Computed values

Within r²SCAN+rVV10, BaSrCuGa [R3m] is found to have a barium electric field gradient (Vzz) of -5.08 ×10²¹ V/m², an electric field gradient asymmetry η at the barium nucleus of 0.00, a magnitude of CQ(Ba) of 29.0 MHz, a position of the highest-frequency peak in the barium NQR spectrum of 14.5 MHz, a strontium electric field gradient (Vzz) of 1.19 ×10²¹ V/m² and an electric field gradient asymmetry η at the strontium nucleus of 0.00.
LaY5Te6 [C2/m] was studied in r²SCAN+rVV10, where its lanthanum electric field gradient (Vzz) equals -1.24 ×10²¹ V/m², its electric field gradient asymmetry η at the lanthanum nucleus equals 0.12, its magnitude of CQ(La) equals 6.19 MHz and its position of the highest-frequency peak in the lanthanum NQR spectrum equals 1.32 MHz.
Within r²SCAN+rVV10, C4H4B2N20 [P-1] is found to have a boron electric field gradient (Vzz) of 0.65 ×10²¹ V/m², an electric field gradient asymmetry η at the boron nucleus of 0.22, a magnitude of CQ(B) of 0.634 MHz and a position of the highest-frequency peak in the boron NQR spectrum of 0.319 MHz.
Nb2MoIn [P4/mmm] was studied in r2SCAN, where its niobium electric field gradient (Vzz) equals -2.65 ×10²¹ V/m², its electric field gradient asymmetry η at the niobium nucleus equals 0.00, its magnitude of CQ(Nb) equals 20.5 MHz, its position of the highest-frequency peak in the niobium NQR spectrum equals 3.42 MHz, its molybdenum electric field gradient (Vzz) equals 7.99 ×10²¹ V/m² and its electric field gradient asymmetry η at the molybdenum nucleus equals 0.00.
Within r2SCAN, Y2Ni4AuGe3 [P-4m2] is found to have an yttrium electric field gradient (Vzz) of 1.67 ×10²¹ V/m² and an electric field gradient asymmetry η at the yttrium nucleus of 0.68.
MgPd6Al8 [R-3] was studied in r2SCAN, where its magnesium electric field gradient (Vzz) equals 2.68 ×10²¹ V/m², its electric field gradient asymmetry η at the magnesium nucleus equals 0.00, its magnitude of CQ(Mg) equals 12.9 MHz, its position of the highest-frequency peak in the magnesium NQR spectrum equals 3.87 MHz, its palladium electric field gradient (Vzz) equals -3.23 ×10²¹ V/m² and its electric field gradient asymmetry η at the palladium nucleus equals 0.13.
Within r²SCAN+rVV10, PtRhTe6 [R-3] is found to have a rhodium electric field gradient (Vzz) of -2.56 ×10²¹ V/m², an electric field gradient asymmetry η at the rhodium nucleus of 0.00, a tellurium electric field gradient (Vzz) of -19.6 ×10²¹ V/m² and an electric field gradient asymmetry η at the tellurium nucleus of 0.37.
PbZn4SiTeO10 [Pnma] was studied in r2SCAN, where its lead electric field gradient (Vzz) equals -14.4 ×10²¹ V/m², its electric field gradient asymmetry η at the lead nucleus equals 0.27, its silicon electric field gradient (Vzz) equals -0.70 ×10²¹ V/m², its electric field gradient asymmetry η at the silicon nucleus equals 0.06, its tellurium electric field gradient (Vzz) equals 6.62 ×10²¹ V/m² and its electric field gradient asymmetry η at the tellurium nucleus equals 0.77.